First-principles data

DFT (r2SCAN) predicts that the 102 O atoms in amorphous mixed oxide of indium, gallium and zinc in the atomic proportions 4:1:1 (quenched structure 4, no defects) (remark: not checked against measurements; a learned potential made the glass) has a site-averaged O 1s binding energy shift ΔEB without final-state effects for the 11 atoms with a first coordination shell of 2 In and 1 Ga, relative to the overall O average of -0.10 eV, a site-averaged O 1s binding energy shift ΔEB without final-state effects for the 3 atoms with a first coordination shell of 2 In and 2 Ga, relative to the overall O average of 0.22 eV, an average O 1s binding energy of the 15 atoms bound to 2 In, 1 Ga and 1 Zn relative to that of all O atoms (initial-state approximation) of 0.07 eV, a site-averaged O 1s binding energy shift ΔEB without final-state effects for the 4 atoms with a first coordination shell of 2 In and 2 Zn, relative to the overall O average of -0.02 eV, an average initial-state O 1s binding energy shift of the 9 atoms coordinated by 3 In, relative to the average over all O atoms of -0.45 eV and a site-averaged O 1s binding energy shift ΔEB without final-state effects for the 15 atoms with a first coordination shell of 3 In and 1 Ga, relative to the overall O average of 0.15 eV. DFT (r2SCAN) gives the 10 O atoms (those within 4 Å of the defect) at an O vacancy (charge +2; the missing O was bonded to 1 In and 2 Ga; nearest metals Ga at 1.9 Å, Ga at 2.0 Å, In at 2.6 Å, In at 3.0 Å and Zn at 3.5 Å) in InGaZnO₄ in a low-density amorphous state at 5.24 g/cm³ (remark: not checked against measurements; a learned potential made the glass; without the cell's charged background, about 0.2 eV higher per unit of positive charge) a mean initial-state O 1s core-level shift (CLS) in binding energy vs. the same atoms without the defect of 0.41 eV. DFT (r2SCAN) gives the 12 O atoms (those within 4 Å of the defect) at an O vacancy holding one H (charge +1; as H on metal; the missing O was bonded to 3 In and 1 Zn; nearest metals In at 1.9 Å, In at 2.5 Å, In at 2.5 Å, Zn at 2.6 Å and In at 3.3 Å) in amorphous mixed oxide of indium, gallium and zinc in the atomic proportions 5:1:3 (remark: not checked against measurements; a learned potential made the glass; includes a lasting rearrangement of the glass; without the cell's charged background, about 0.2 eV higher per unit of positive charge) a mean initial-state O 1s core-level shift (CLS) in binding energy vs. the same atoms without the defect of -0.11 eV. PBEsol on HSE06 geometries predicts that the model's 14 O atoms bonded to one Hf and one Si in the amorphous SiO2 in a stack of amorphous HfO₂ on an amorphous SiO₂ substrate (structural model 2) (remark: atoms' shifts narrowly missed their lab check; one small model of the interface; includes this model's interface dipole) has an average O 1s binding-energy shift in the initial-state approximation, referenced to the mean of the oxygen atoms inside the amorphous HfO₂ of -0.59 eV, a lowest initial-state shift ΔEB of the O 1s level relative to its mean in the interior of the amorphous HfO₂ of -1.04 eV and a max. initial-state O 1s BE shift (vs. mean BE inside the a-HfO₂) of -0.29 eV.